clean NiSi(010) slab (Miller indices referred to the Pnma cell with b shortest), surface Ni atom (bonded to 5 Si, and to I of the adsorbate; 0.3 Å above the adsorbate-free surface's top heavy atom) beside intact adsorbed HI, θ = 0.89 nm⁻² by PBEsol ΔSCF on r2SCAN+rVV10 geometries (remark: its lab check passed, but had no case like this; the thin slab distorts; the surface is metastable, as it has a lower form; at best metastable, as a reacted form is lower) => Ni 2p3/2 CLS relative to the substrate component -0.92 eV